Calculated properties

## CsGaHg2Te4 in I222
GGA-PBEsol results
lowest optical-branch frequency at the BZ center (negative for an imaginary mode): 13.39 1/cm

## Fe4MgTi in F-43m
r2SCAN+rVV10 results
remark: doubtful
lowest optical-branch frequency at the BZ center (negative for an imaginary mode): 108.6 1/cm

## N4Nb2TaV in Pmm2
GGA-PBEsol results
lowest optical-branch frequency at the BZ center (negative for an imaginary mode): 184.7 1/cm

## BaGe2Ni in Cmcm
r²SCAN results
lowest optical-branch frequency at the BZ center (negative for an imaginary mode): 71.76 1/cm

## C5H4N2O2 in P2_1/m, at a pressure of 4 GPa
r2SCAN+D3(BJ) results
lowest optical-branch frequency at the BZ center (negative for an imaginary mode): 57.66 1/cm

## LuIrSi3 in I4mm
PET-OMat-S (machine-learned potential) results
lowest optical-branch frequency at the BZ center (negative for an imaginary mode): 82.18 1/cm

## Ni3Pt5 in R-3m
EAM (force field) results
lowest optical-branch frequency at the BZ center (negative for an imaginary mode): 65.87 1/cm

## Cu2Ni7 in P-31m
r²SCAN results
lowest optical-branch frequency at the BZ center (negative for an imaginary mode): 118.5 1/cm

## ordered Ge0.875Si0.125 in P-4m2, uniaxial [100] strain of +1%
GFN1-xTB (tight binding) results
lowest optical-branch frequency at the BZ center (negative for an imaginary mode): 54.81 1/cm

## Al2In in P-3m1, biaxially strained by -3% in the (0001) plane
GGA-PBEsol results
lowest optical-branch frequency at the BZ center (negative for an imaginary mode): 35.72 1/cm

## CoIn3Ni4 in P4/mmm
PET-OMat-S (machine-learned potential) results
lowest optical-branch frequency at the BZ center (negative for an imaginary mode): 69.06 1/cm

## Rb3TlNa2Li2Te4 in Fmm2
PET-OMat-S (machine-learned potential) results
lowest optical-branch frequency at the BZ center (negative for an imaginary mode): 15.33 1/cm

## zirconium(IV) telluride in P-3m1
r²SCAN results
lowest optical-branch frequency at the BZ center (negative for an imaginary mode): 101.8 1/cm

## VRuFe2 in P4/mmm
GGA-PBEsol results
lowest optical-branch frequency at the BZ center (negative for an imaginary mode): 179.6 1/cm

## As2BaNb2O9 in I4/mmm
MACE-MPA-0+D3(BJ) (machine-learned potential) results
lowest optical-branch frequency at the BZ center (negative for an imaginary mode): -268.6 1/cm

## AsLa4Te7 in P-4m2
r²SCAN results
lowest optical-branch frequency at the BZ center (negative for an imaginary mode): 32.56 1/cm